Computed values

Within r2SCAN ΔSCF on r2SCAN+rVV10 geometries, a surface Hf atom (bonded to 6 O, and to F of the adsorbate; 3.3 Å below the adsorbate-free surface's top heavy atom) beside intact adsorbed CH2F2 on amorphous HfO2 with 6.7 OH per nm² (coverage 0.84 per nm²) (remark: its lab check passed, but had no case like this; one small patch, and a learned potential made the glass; less sure for a transition metal in a compound) is found to have a Hf 4f7/2 binding energy shift relative to the substrate peak of 0.34 eV, a Hf 4f7/2 BE shift from the substrate line (initial-state part only) of 0.22 eV and a Hf 4f7/2 XPS shift due to final-state effects, measured from the substrate's own peak of 0.12 eV.